DFT results

LaIrCoSi2 (I-4m2), Ni substituting for Co, 1 in 5 by GGA-PBEsol => density of states within about 0.4 eV of the Fermi energy 0.603 states/eV per atom
monoclinic Fe11 Si1 (#12), Co substitutional on Fe (Co_Fe) (site 1 of 5), site fraction 1/33 by GGA-PBEsol => density of states within about 0.4 eV of the Fermi energy 0.889 states/eV per atom, degree of spin polarisation around EF 13.78 %, M_tot per cell 67.35 μB, largest on-site spin moment 2.389 μB
tetragonal Cd2 S1 Se1 (#141), neutral missing Se atom (V_Se), 32-atom host supercell by GGA-PBEsol => density of states within about 0.4 eV of the Fermi energy 0.117 states/eV per atom
Mn6AlGa2B6 (C2/m) by GGA-PBEsol => density of states within about 0.4 eV of the Fermi energy 0.630 states/eV per atom, degree of spin polarisation around EF 15.08 %, largest on-site spin moment 0.395 μB, mixing energy relative to Mn2AlB2 and Mn2GaB2 in the Cmmm structure -0.651 meV per atom
hexagonal Au5 Cu1 (#189), Zn substitutional on Au (Zn_Au) (next to 9 Au and 3 Cu), site fraction 1/30 by r²SCAN (remark: doubtful: the average over energy may be far from the value at the Fermi level itself, and can even change the other way) => density of states within about 0.4 eV of the Fermi energy 0.302 states/eV per atom
Pt4S2Se3Te3 (P1) by vdW-DF3-opt2 => density of states within about 0.4 eV of the Fermi energy 0.335 states/eV per atom
orthorhombic C1 Ge2 Si5 (#38) by GGA-PBEsol => density of states within about 0.4 eV of the Fermi energy 0.121 states/eV per atom
Hf4InC2Te (Amm2) by r²SCAN => density of states within about 0.4 eV of the Fermi energy 0.227 states/eV per atom
MgLaIr2Ge2 (P-3m1), Ba substituting for La, 1 in 6 by HSE => density of states within about 0.4 eV of the Fermi energy 0.380 states/eV per atom
monoclinic F5 Pd1 Pt1 (#15) by GGA-PBEsol (remark: doubtful: a missing or small moment may come from starting with too little spin, or none) => density of states within about 0.4 eV of the Fermi energy 0.461 states/eV per atom
orthorhombic B1 N2 Ti4 (#63), As substitutional on N (As_N), site fraction 1/12 by GGA-PBEsol => density of states within about 0.4 eV of the Fermi energy 0.498 states/eV per atom
tetragonal Ga1 Mg1 Pd2 (#123), neutral Mg-on-Pd antisite (Mg_Pd), 32-atom host supercell by GGA-PBEsol => density of states within about 0.4 eV of the Fermi energy 0.378 states/eV per atom
cubic Cu1 Fe4 Mn1 O8 (#216), neutral Mn-on-Fe antisite (Mn_Fe), 28-atom host supercell by r²SCAN => density of states within about 0.4 eV of the Fermi energy 0.408 states/eV per atom, degree of spin polarisation around EF 46.31 %, M_tot per cell 46.77 μB, largest on-site spin moment 4.154 μB
hexagonal Ag15 Pt1 (#187) by r²SCAN => density of states within about 0.4 eV of the Fermi energy 0.286 states/eV per atom
cubic BaMoO3, Ge substitutional on Mo (Ge_Mo), 14.3% Ge substitution by HSE => density of states within about 0.4 eV of the Fermi energy 0.240 states/eV per atom
tetragonal Al1 In1 Ni2 Pd2 Ti2 (#115), Fe substitutional on Pd (Fe_Pd), site fraction 1/8 by HSE => density of states within about 0.4 eV of the Fermi energy 0.513 states/eV per atom
tetragonal Au2 Pd3 Pt1 (#123) by HSE12s => density of states within about 0.4 eV of the Fermi energy 0.751 states/eV per atom
monoclinic Hf3 Ni6 Zr1 (#8) by GGA-PBEsol => density of states within about 0.4 eV of the Fermi energy 0.935 states/eV per atom, mixing energy relative to Zr2Ni3 and Hf2Ni3 in the Cmce structure 0.152 meV per atom
Rb2AcOsO6 (Fm-3m), Cl substituting for O, 16.7% Cl by HISS+SOC => density of states within about 0.4 eV of the Fermi energy 0.003 states/eV per atom
tetragonal As1 Cu1 O1 Pd1 (#129), neutral missing Pd atom (V_Pd), 32-atom host supercell by r²SCAN => density of states within about 0.4 eV of the Fermi energy 0.411 states/eV per atom
orthorhombic Pt3 Sn2 (#63), neutral missing Pt atom (V_Pt) (9-fold site), 30-atom host supercell by GGA-PBEsol => density of states within about 0.4 eV of the Fermi energy 0.381 states/eV per atom
hexagonal La1 Sc6 Y1 (#187) by HLE17 => density of states within about 0.4 eV of the Fermi energy 1.986 states/eV per atom
Pd5AuCu2 (I4/mmm), Cd substituting for Cu, 25% Cd by r²SCAN+SOC => density of states within about 0.4 eV of the Fermi energy 0.771 states/eV per atom
tetragonal Ni1 Pd9 Ta2 (#123), neutral Ta-on-Ni antisite (Ta_Ni), 48-atom host supercell by r²SCAN => density of states within about 0.4 eV of the Fermi energy 0.569 states/eV per atom, degree of spin polarisation around EF -17.24 %, M_tot per cell 2.971 μB, largest on-site spin moment 0.960 μB